First-principles data

Formula	Space group	System	Functional	Remark	Total magnetization of the cell [Bohr magnetons]	Highest spin magnetic moment among all atomic sites [Bohr magnetons]
ilmenite cadmium metastannate	R-3	beryllium on the tin site (Be_Sn), sublattice concentration 1/8	TASK	-	2	0.497
Ba2SiO2S2	P21/m	As substituting for S (5-fold site), 1 in 8	r2SCAN meta-GGA	-	1	0.367
potassium tantalate (KTaO3)	C2/m	germanium on the tantalum site (Ge_Ta), sublattice concentration 1/6	r2SCAN meta-GGA	-	1	0.687
Nb2VPd9	P4/mmm	tungsten on the niobium site (W_Nb), sublattice concentration 1/4	r2SCAN meta-GGA	-	7.434	2.349
double perovskite La2NiPtO6	-	neutral vacant oxygen site (Va_O) (site 3 of 3), supercell size: 40 atoms	r2SCAN+rVV10	-	8	1.620
rutile tin dioxide	P42/mnm	arsenic on the oxygen site (As_O), sublattice concentration 1/16	r2SCAN meta-GGA	-	1	0.446
molybdenum trioxide-II	P21/m	yttrium on the molybdenum site (Y_Mo), sublattice concentration 1/8	r2SCAN meta-GGA	-	3	1.556
HfSn4S2Se8	P3m1	iron on the tin site (Fe_Sn) (site 2 of 4), sublattice concentration 1/12	vdW-DF2	doubtful: the moment doesn't fit the electron count, so bands are partly filled on this k-mesh	1.879	1.890
thortveitite-type yttrium disilicate	-	palladium on the yttrium site (Pd_Y), sublattice concentration 1/6	r2SCAN meta-GGA	-	1	0.647
Rb2NaScBr6	I4/m	neutral Br interstitial, 30-atom cell	r2SCAN meta-GGA	-	1	0.381
AgCu2PS4	Pmn21	antimony on the sulfur site (Sb_S) (site 1 of 3), sublattice concentration 1/16	DFT-LDA	doubtful	0.002	0.000
Na2H4NiSe2O10	P-1	N substituting for O (site 4 of 5), 1 in 20	DFT (PBEsol)	-	5	1.658